Simulation summary

| formula | case | functional | remark | Mo 3d5/2 core-level binding energy relative to EF (calibrated against one experimental peak) [eV] | XPS chemical shift of Mo 3d5/2 from the substrate component [eV] | initial-state contribution to the Mo 3d5/2 core-level shift relative to the substrate peak [eV] | final-state (screening) contribution to the Mo 3d5/2 binding energy shift from the substrate line [eV] |
|---|---|---|---|---|---|---|---|
| Mo(110)-(2×1) with 0.5 ML of O in threefold hollow sites | surface Mo atom (bonded to O and 10 Mo, and to Zn of the adsorbate; 1.2 Å below the adsorbate-free surface's top heavy atom; one of 2 alike) beside reacted ZnEt2 (split into C2H5Zn (on Mo) and C2H5 (on Mo)), surface coverage 0.89 nm⁻² | r2SCAN ΔSCF on r2SCAN+rVV10 geometries | its lab check passed, but had no case like this; other products may be lower | 227.91 | 0.02 | 0.12 | -0.10 |